Calculated properties

RPBE//r2SCAN+rVV10 run on α-AlF3(01-12), five-coordinated site, reaction Al(NMe2)2* + F* → Al vacancy + AlF(NMe2)2(g) at a top Al atom (originally bonded to 5 F), 1.92 nm² cell (remark: not checked against measurements; a state may be metastable) finished: E_des of the etch product = 1.84 eV
ωB97M-V//r2SCAN+rVV10 run on fluorinated (-111) surface of monoclinic HfO2 with 18.3 F atoms per nm², reaction Hf(acac)2* + 2 F* → Hf vacancy + HfF2(acac)2(g) at a top Hf atom (originally bonded to already come out onto the surface, 6.3 Å from its site, and has 6 F), in a rebuilt form of the surface, 1.31 nm² cell (remark: not checked against measurements; the surface has many rebuilt forms, and lower ones may exist; the surface is metastable, as it has a lower form) finished: E_des of the etch product = 4.16 eV
RPBE//r2SCAN+rVV10 run on bare CuO(111) surface, reaction Cu(acac)2* + 2 H* (on O) → Cu vacancy holding 2 H + Cu(acac)2(g) at a top Cu atom (originally bonded to 3 O), 1.39 nm² cell (remark: not checked against measurements; a state may be metastable; another spin state is close in energy; crowded by its periodic images; its electronic state is in doubt; r2SCAN+rVV10 distorts this crystal's cell) finished: E_des of the etch product = -1.03 eV
RPBE//r2SCAN+rVV10 run on β-ZrF4(100) slab, reaction ZrH3* + F* → Zr vacancy + ZrH3F(g) at a top Zr atom (originally bonded to 6 F), 1.54 nm² cell (remark: not checked against measurements) finished: E_des of the etch product = 1.25 eV
RPBE//r2SCAN+rVV10 run on LaF3(0001), reaction La(Me2amd)3* → La vacancy + La(Me2amd)3(g) (Me2amd = N,N'-dimethylacetamidinate) at a top La atom (originally bonded to 9 F), 1.33 nm² cell (remark: not checked against measurements; a state may be metastable; crowded by its periodic images) finished: E_des of the etch product = -1.39 eV
rev-vdW-DF2//r2SCAN+rVV10 run on fluorinated β-Ga2O3 (010) surface with an F coverage of 11.6 nm⁻², reaction Ga(CH3COO)2* + F* → Ga vacancy + GaF(CH3COO)2(g) at a top Ga atom (originally bonded to 3 F and 2 O), 1.37 nm² cell (remark: not checked against measurements; a state may be metastable; the surface is metastable, as it has a lower form) finished: E_des of the etch product = 4.93 eV
r2SCAN+rVV10 run on InF3(01-12), reaction In(NMe2)* + 2 F* → In vacancy + InF2(NMe2)(g) at a top In atom (originally bonded to 6 F), 1.17 nm² cell (remark: not checked against measurements) finished: E_des of the etch product = 5.18 eV
ωB97M-V//r2SCAN+rVV10 run on β-ZrF4(100) slab, reaction Zr(HCOO)* + 3 F* → Zr vacancy + ZrF3(HCOO)(g) at a top Zr atom (originally bonded to 6 F), 1.54 nm² cell (remark: not checked against measurements) finished: E_des of the etch product = 4.23 eV